DFT results

Formula	Case	Functional	Remark	Initial-state contribution to the O 1s binding energy shift from the average over O atoms in the defect-free film [eV]	O 1s binding energy shift without final-state effects, relative to the same atom in the absence of the defect [eV]
amorphous In-Zn-O with In:Zn = 1:3	O atom (bonded to 2 In and 2 Zn; 3.21 Å from the defect) at interstitial H (charge -1; as a hydroxyl; nearest metals Zn at 2.4 Å, Zn at 2.4 Å, Zn at 2.7 Å, Zn at 2.8 Å and Zn at 2.9 Å)	r²SCAN	not checked against measurements; a learned potential made the glass; it may ionize in a larger cell; metals trap two of the electrons, and in HSE06 such forms are almost never as stable as charge +1; includes a lasting rearrangement of the glass; without the cell's charged background, about 0.2 eV higher per unit of positive charge; with the core hole its sign may differ	0.49	0.06
amorphous In-Ga-O with In:Ga = 3:1	O atom (bonded to 3 In; 2.84 Å from the defect) at an O vacancy (charge 0; the missing O was bonded to 4 In; nearest metals In at 1.5 Å, In at 2.2 Å, In at 2.2 Å, In at 2.5 Å and In at 3.7 Å)	r²SCAN	not checked against measurements; a learned potential made the glass; with the core hole its sign may differ	-0.38	0.03
amorphous Ga-Zn-O with Ga:Zn = 2:1	O atom (bonded to 3 Ga; 2.75 Å from the defect) at interstitial H (charge -1; as H on metal; nearest metals Ga at 1.5 Å, Ga at 2.5 Å, Ga at 2.8 Å, Ga at 3.0 Å and Ga at 3.1 Å)	r²SCAN	not checked against measurements; a learned potential made the glass; usually not the lowest form at this charge; without the cell's charged background, about 0.2 eV higher per unit of positive charge; with the core hole its sign may differ	-0.02	0.03
amorphous phase of In-Ga-Zn-O with 10:1:1 cation stoichiometry	O atom (bonded to 2 In and 1 Ga; 2.59 Å from the defect) at interstitial H (charge -1; as a hydroxyl; nearest metals Zn at 2.5 Å, In at 2.6 Å, In at 2.8 Å, In at 2.9 Å and In at 3.3 Å)	r²SCAN	not checked against measurements; a learned potential made the glass; it may ionize in a larger cell; metals trap two of the electrons, and in HSE06 such forms are almost never as stable as charge +1; without the cell's charged background, about 0.2 eV higher per unit of positive charge; with the core hole its sign may differ	0.07	0.09
amorphous phase of In-Ga-Zn-O with 1:4:1 cation stoichiometry	O atom (bonded to 3 Ga; 2.62 Å from the defect) at an O vacancy (charge +2; the missing O was bonded to 2 Ga and 1 Zn; nearest metals Ga at 1.6 Å, Ga at 2.4 Å, Zn at 2.7 Å, Ga at 3.0 Å and Ga at 3.5 Å)	r²SCAN	not checked against measurements; a learned potential made the glass; includes a lasting rearrangement of the glass; without the cell's charged background, about 0.2 eV higher per unit of positive charge; with the core hole its sign may differ	0.61	0.17
a-In2O3	O atom (bonded to 4 In; 3.72 Å from the defect) at an O vacancy with one H 2.6 Å away (charge -1; as H on metal; the missing O was bonded to 4 In; the metals nearest to the vacant site are In at 1.8 Å, In at 2.1 Å, In at 2.3 Å, In at 3.0 Å and In at 3.9 Å)	r²SCAN	not checked against measurements; a learned potential made the glass; it may ionize in a larger cell; metals trap two of the electrons, and in HSE06 such forms are almost never as stable as charge +1; without the cell's charged background, about 0.2 eV higher per unit of positive charge; with the core hole its sign may differ	0.34	-0.15
amorphous phase of In-Ga-Zn-O with 2:3:1 cation stoichiometry	O atom (bonded to 3 In and 1 Ga; 3.12 Å from the defect) at an O vacancy holding one H (charge -1; as H on metal; the missing O was bonded to 1 In, 1 Ga and 1 Zn; nearest metals In at 1.8 Å, Zn at 2.1 Å, Ga at 2.3 Å, In at 3.2 Å and In at 3.3 Å)	r²SCAN	not checked against measurements; a learned potential made the glass; it may ionize in a larger cell; metals trap two of the electrons, and in HSE06 such forms are almost never as stable as charge +1; includes a lasting rearrangement of the glass; without the cell's charged background, about 0.2 eV higher per unit of positive charge; with the core hole its sign may differ	0.83	-0.15
amorphous In-Ga oxide (In:Ga = 2:1)	O atom (bonded to 3 In and 1 Ga; 2.48 Å from the defect) at interstitial H (charge +1; as a hydroxyl; nearest metals In at 2.6 Å, In at 2.6 Å, In at 2.8 Å, Ga at 2.8 Å and Ga at 3.0 Å)	r²SCAN	not checked against measurements; a learned potential made the glass; without the cell's charged background, about 0.2 eV higher per unit of positive charge; with the core hole its sign may differ	0.17	0.10
amorphous phase of In-Ga-Zn-O with 4:1:1 cation stoichiometry	O atom (bonded to 3 In and 1 Zn; 2.65 Å from the defect) at interstitial H (charge +1; as a hydroxyl; nearest metals In at 2.7 Å, Zn at 2.7 Å, Zn at 2.8 Å, In at 2.8 Å and In at 2.9 Å)	r²SCAN	not checked against measurements; a learned potential made the glass; without the cell's charged background, about 0.2 eV higher per unit of positive charge; with the core hole its sign may differ	0.55	0.14
low-density a-InGaZnO4 model with ρ = 5.24 g·cm⁻³	O atom (bonded to 3 In and 1 Zn; 3.37 Å from the defect) at an O vacancy with one H 4.2 Å away (charge -1; as H on metal; the missing O was bonded to 2 In and 1 Zn; the metals nearest to the vacant site are In at 1.6 Å, In at 1.8 Å, Zn at 2.2 Å, Zn at 2.6 Å and In at 3.4 Å)	r²SCAN	not checked against measurements; a learned potential made the glass; metals trap two of the electrons, and in HSE06 such forms are almost never as stable as charge +1; without the cell's charged background, about 0.2 eV higher per unit of positive charge; with the core hole its sign may differ	-0.72	-0.43
amorphous In-Ga-O with In:Ga = 1:1	O atom (bonded to 1 In and 2 Ga; 3.19 Å from the defect) at interstitial H (charge -1; as H on metal; nearest metals Ga at 1.7 Å, In at 1.8 Å, Ga at 2.7 Å, In at 3.1 Å and Ga at 3.3 Å)	r²SCAN	not checked against measurements; a learned potential made the glass; usually not the lowest form at this charge; includes a lasting rearrangement of the glass; without the cell's charged background, about 0.2 eV higher per unit of positive charge; with the core hole its sign may differ	0.17	0.36
amorphous In-Zn-O with In:Zn = 2:1	O atom (bonded to 1 In and 3 Zn; 3.48 Å from the defect) at an O vacancy (charge 0; the missing O was bonded to 1 In and 2 Zn; nearest metals Zn at 1.7 Å, In at 1.8 Å, Zn at 2.4 Å, In at 3.5 Å and In at 3.5 Å)	r²SCAN	not checked against measurements; a learned potential made the glass; includes a lasting rearrangement of the glass; with the core hole its sign may differ	0.16	-0.35